Computed values

PBEsol on HSE06 geometries run on monoclinic ZrO2 (P21/c, No. 14), La at the Zr position next to Ti at the Zr position (La_Zr–Ti_Zr), charge -2, spin 1/2, about C1 symmetry, nucleus: Zr with 7 O at 2.05 to 2.32 Å, 3.55 Å from the atom with the most spin (remark: not checked against measurements) finished: quadrupole coupling eQVzz/h of ⁹¹Zr = -29.7 MHz